DFT results

Crystal, Symmetry, Theory, Result, expt.
orthorhombic GeSn2SiO8, Pmmm, PBE, crystallographic density Dx 6.035 g/cm³; nearest-neighbor distance averaged over all atoms 1.902 Å; unit cell dimension a 3.035 Å; cell parameter along the b axis 6.424 Å; lattice parameter c 6.579 Å; average nearest-neighbor distance around Si (CN = 6) 1.874 Å, -
orthorhombic Hf8Zr4Al3Ga, Fmm2, r²SCAN, crystallographic density Dx 9.705 g/cm³; nearest-neighbor distance averaged over all atoms 3.019 Å; unit cell dimension a 9.930 Å; cell parameter along the b axis 12.60 Å; lattice parameter c 10.63 Å; average nearest-neighbor distance around Al (CN = 12) 3.081 Å, -
orthorhombic AlNbO4, Cmc21, PBE, crystallographic density Dx 4.135 g/cm³; nearest-neighbor distance averaged over all atoms 1.841 Å; unit cell dimension a 3.588 Å; cell parameter along the b axis 16.26 Å; lattice parameter c 5.063 Å; average nearest-neighbor distance around Nb (CN = 5) 1.964 Å, -
cubic LaSc3, Pm-3m, PBEsol, crystallographic density Dx 4.331 g/cm³; nearest-neighbor distance averaged over all atoms 3.336 Å; unit cell dimension a 4.717 Å; average nearest-neighbor distance around La (CN = 12) 3.336 Å; average nearest-neighbor distance around Sc (CN = 12) 3.336 Å, -
orthorhombic Li8SiGeO8, Amm2, PBE, crystallographic density Dx 2.748 g/cm³; nearest-neighbor distance averaged over all atoms 1.823 Å; unit cell dimension a 6.023 Å; cell parameter along the b axis 7.736 Å; lattice parameter c 7.372 Å; average nearest-neighbor distance around Ge (CN = 4) 1.786 Å, -
monoclinic Ti4Al3Si4Ge, C2, r²SCAN, crystallographic density Dx 4.182 g/cm³; nearest-neighbor distance averaged over all atoms 2.588 Å; unit cell dimension a 8.796 Å; cell parameter along the b axis 8.395 Å; lattice parameter c 4.919 Å; conventional-cell β 90.40 degrees, -
monoclinic Al2In3P3Sb2, Cm, r²SCAN, crystallographic density Dx 4.541 g/cm³; nearest-neighbor distance averaged over all atoms 2.491 Å; unit cell dimension a 14.04 Å; cell parameter along the b axis 4.237 Å; lattice parameter c 10.38 Å; conventional-cell β 119.5 degrees, -
Sc2AsPO8, I-4m2, PBE, crystallographic density Dx 3.939 g/cm³; nearest-neighbor distance averaged over all atoms 1.722 Å; unit cell dimension a 6.751 Å; lattice parameter c 5.989 Å; average nearest-neighbor distance around P (CN = 4) 1.558 Å; average nearest-neighbor distance around As (CN = 4) 1.701 Å, -
monoclinic SnSiGeN4, P21/m, PBEsol, crystallographic density Dx 5.029 g/cm³; nearest-neighbor distance averaged over all atoms 1.805 Å; unit cell dimension a 8.087 Å; cell parameter along the b axis 3.122 Å; lattice parameter c 8.198 Å; conventional-cell β 118.5 degrees, -
Hf2ZrW3N6, P3, PBEsol, crystallographic density Dx 13.24 g/cm³; nearest-neighbor distance averaged over all atoms 2.109 Å; unit cell dimension a 5.192 Å; lattice parameter c 5.821 Å; average nearest-neighbor distance around Zr (CN = 3) 2.111 Å; average nearest-neighbor distance around Hf (CN = 3) 2.142 Å, -
ScAl3N4, P-43m, PBEsol, crystallographic density Dx 3.323 g/cm³; nearest-neighbor distance averaged over all atoms 1.933 Å; unit cell dimension a 4.497 Å; average nearest-neighbor distance around Al (CN = 4) 1.917 Å; average nearest-neighbor distance around Sc (CN = 4) 2.044 Å, -
monoclinic Mg3Al2Cd2, Cm, LDA, crystallographic density Dx 4.338 g/cm³; nearest-neighbor distance averaged over all atoms 2.939 Å; unit cell dimension a 9.659 Å; cell parameter along the b axis 3.069 Å; lattice parameter c 9.110 Å; conventional-cell β 94.36 degrees, -
tetragonal FeRuZnGe, I4/mmm, PBE, crystallographic density Dx 9.219 g/cm³; nearest-neighbor distance averaged over all atoms 2.530 Å; unit cell dimension a 4.262 Å; lattice parameter c 11.70 Å; average nearest-neighbor distance around Ru (CN = 14) 2.773 Å; average nearest-neighbor distance around Fe (CN = 14) 2.744 Å, -
TaNbW2S4Se4, P-6m2, PBE+D3(BJ), crystallographic density Dx 7.803 g/cm³; nearest-neighbor distance averaged over all atoms 2.500 Å; unit cell dimension a 3.290 Å; lattice parameter c 24.64 Å; average nearest-neighbor distance around Nb (CN = 6) 2.464 Å; average nearest-neighbor distance around Ta (CN = 6) 2.464 Å, -
tetragonal Zr2CN, P4/mmm, PBE, crystallographic density Dx 6.878 g/cm³; nearest-neighbor distance averaged over all atoms 2.324 Å; average nearest-neighbor distance around N (CN = 6) 2.326 Å; average nearest-neighbor distance around C (CN = 6) 2.326 Å, -
monoclinic Sc2GeSiO7, Cm, PBE, crystallographic density Dx 3.716 g/cm³; nearest-neighbor distance averaged over all atoms 1.764 Å; unit cell dimension a 6.563 Å; cell parameter along the b axis 8.690 Å; lattice parameter c 4.862 Å; conventional-cell β 102.8 degrees, -
orthorhombic AlIn2GaTe4, I222, PBEsol, crystallographic density Dx 6.181 g/cm³; nearest-neighbor distance averaged over all atoms 2.863 Å; unit cell dimension a 6.861 Å; cell parameter along the b axis 8.059 Å; lattice parameter c 8.132 Å; average nearest-neighbor distance around In (CN = 4) 3.103 Å, -
tetragonal Rb2SnBr5Cl, I4mm, PBE, crystallographic density Dx 3.691 g/cm³; nearest-neighbor distance averaged over all atoms 2.879 Å; unit cell dimension a 7.741 Å; lattice parameter c 10.88 Å; average distance between each Cl atom and its closest neighbour 2.485 Å; average distance between each Br atom and its closest neighbour 2.648 Å, -
monoclinic In2B4N3P3, Cm, PBEsol, crystallographic density Dx 4.824 g/cm³; nearest-neighbor distance averaged over all atoms 1.774 Å; unit cell dimension a 11.97 Å; cell parameter along the b axis 2.875 Å; lattice parameter c 8.211 Å; conventional-cell β 96.21 degrees, -
tetragonal SiGeC2, P4/mmm, PBE, crystallographic density Dx 5.446 g/cm³; nearest-neighbor distance averaged over all atoms 2.119 Å; average nearest-neighbor distance around Ge (CN = 6) 2.119 Å; average nearest-neighbor distance around Si (CN = 6) 2.119 Å, -
HfTi2SnO8, P3m1, PBE, crystallographic density Dx 2.649 g/cm³; nearest-neighbor distance averaged over all atoms 1.844 Å; unit cell dimension a 6.137 Å; lattice parameter c 10.01 Å; average nearest-neighbor distance around Ti (CN = 4) 1.814 Å; average nearest-neighbor distance around Sn (CN = 4) 1.943 Å, -
CdHg3Te4, P-43m, PBEsol, crystallographic density Dx 7.384 g/cm³; nearest-neighbor distance averaged over all atoms 2.815 Å; unit cell dimension a 6.506 Å; average nearest-neighbor distance around Hg (CN = 4) 2.819 Å; average nearest-neighbor distance around Cd (CN = 4) 2.812 Å, -
monoclinic InGa2AlSb2As2, Cm, r²SCAN, crystallographic density Dx 5.140 g/cm³; nearest-neighbor distance averaged over all atoms 2.535 Å; unit cell dimension a 14.10 Å; cell parameter along the b axis 4.260 Å; lattice parameter c 7.364 Å; conventional-cell β 99.85 degrees, -
rhombohedral NaLiNb2O6, R3, PBEsol, crystallographic density Dx 4.559 g/cm³; nearest-neighbor distance averaged over all atoms 1.957 Å; unit cell dimension a 5.337 Å; lattice parameter c 13.81 Å; average nearest-neighbor distance around Nb (CN = 6) 1.998 Å, -
rhombohedral ZnSiO3, R3c, PBEsol, crystallographic density Dx 5.567 g/cm³; nearest-neighbor distance averaged over all atoms 1.823 Å; unit cell dimension a 4.858 Å; lattice parameter c 12.39 Å; average nearest-neighbor distance around Si (CN = 6) 1.809 Å, "ZnSiO3 (ilmenite, R-3): density 5.253 g/cm³ (X-ray density, powder X-ray diffraction)"
triclinic Pt2Pd2Se6TeS, P1, rev-vdW-DF2, crystallographic density Dx 7.575 g/cm³; nearest-neighbor distance averaged over all atoms 2.424 Å; unit cell dimension a 5.781 Å; cell parameter along the b axis 5.921 Å; lattice parameter c 7.924 Å; average nearest-neighbor distance around S (CN = 3) 2.355 Å, -
triclinic Mg2H4MoWO10, P1, PBEsol, crystallographic density Dx 3.864 g/cm³; nearest-neighbor distance averaged over all atoms 1.541 Å; unit cell dimension a 5.664 Å; cell parameter along the b axis 5.800 Å; lattice parameter c 6.893 Å; average nearest-neighbor distance around Mo (CN = 4) 1.771 Å, -
cubic Cd4TeSe3, P-43m, PBE, crystallographic density Dx 5.389 g/cm³; nearest-neighbor distance averaged over all atoms 2.717 Å; unit cell dimension a 6.307 Å; average nearest-neighbor distance around Te (CN = 4) 2.821 Å; average nearest-neighbor distance around Se (CN = 4) 2.702 Å, -
monoclinic Hf2ZrC3, C2/m, r²SCAN, crystallographic density Dx 10.59 g/cm³; nearest-neighbor distance averaged over all atoms 2.320 Å; unit cell dimension a 10.93 Å; cell parameter along the b axis 3.296 Å; lattice parameter c 9.320 Å; conventional-cell β 115.2 degrees, -
cubic K2PdF6, Fm-3m, PBEsol, crystallographic density Dx 3.541 g/cm³; nearest-neighbor distance averaged over all atoms 2.144 Å; unit cell dimension a 8.243 Å; average nearest-neighbor distance around K (CN = 12) 2.918 Å, -
LiSbSeS, Pm, PBE, crystallographic density Dx 4.205 g/cm³; nearest-neighbor distance averaged over all atoms 2.560 Å; unit cell dimension a 5.750 Å; cell parameter along the b axis 5.643 Å; lattice parameter c 5.841 Å; conventional-cell β 92.59 degrees, -
tetragonal La3YO4I4, I4mm, PBE+D3(BJ), crystallographic density Dx 5.913 g/cm³; nearest-neighbor distance averaged over all atoms 2.675 Å; unit cell dimension a 5.776 Å; lattice parameter c 18.13 Å; average nearest-neighbor distance around La (CN = 4) 2.386 Å; average nearest-neighbor distance around Y (CN = 4) 2.251 Å, -